Simulation summary

compound & system & method & remark & vacancy formation energy (relative to O2 at 0 K, uncorrected) [eV] \\
\hline
MFM capacitor at 0 V (ferroelectric: Pca21 Hf$_{0.5}$Zr$_{0.5}$O$_2$ (111), both electrodes: Ir (111)) & 6 cation planes thick, ordered alloy, fcc Ir strained to fit the film, abrupt single-domain model, polarization counted from cubic fluorite, polarized from bottom to top, with one O vacancy just under cation plane 2 from the bottom (by its place in the cubic fluorite), on a site that is fourfold in the bulk, one per 45 Å², neutral cell & PBEsol with a finer k-mesh on r2SCAN+rVV10 geometries & not checked against measurements; includes a local reversal of the film's polarization & 4.06 \\